First-principles data

NH3 adsorbed on Ir(111) precovered with 1.2 (MeCp) per nm², 1.61 nm² cell by r2SCAN+rVV10//rev-vdW-DF2 (remark: the same calculation in rev-vdW-DF2 missed its lab check on clean surfaces; the clean surface's cell may differ in width) => ΔE$_{ads}$ relative to the clean surface (positive = weaker adsorption) 0.24 eV